Rh_6 cluster on TiN(111) with NH at 100% of the next-layer N sites by r2SCAN+rVV10 (remark: an idealized termination; this method missed its lab check; reactions weren't searched for, so a lower one may exist) => energy of the surface-bond-breaking configuration relative to the lowest-energy intact configuration -2.15 eV
6-atom manganese cluster adsorbed on the α-cristobalite SiO$_2$(101) surface bearing 2.4 trimethylsiloxy and 2.4 OH groups per nm² by r2SCAN+rVV10 (remark: this method missed its lab check; reactions weren't searched for, so a lower one may exist) => energy of the surface-bond-breaking configuration relative to the lowest-energy intact configuration -1.67 eV
Co_2 cluster on the clean wurtzite ZnO(10-10) surface by r2SCAN+rVV10 (remark: this method missed its lab check; reactions weren't searched for, so a lower one may exist) => energy of the surface-bond-breaking configuration relative to the lowest-energy intact configuration -0.07 eV
Ru_4/θ-TaN(0001) with 1 ML NH occupying the next N sites by DFT (PBEsol) (remark: an idealized termination; the same calculation in r2SCAN+rVV10 missed its lab check; reactions weren't searched for, so a lower one may exist) => energy of the surface-bond-breaking configuration relative to the lowest-energy intact configuration -2.73 eV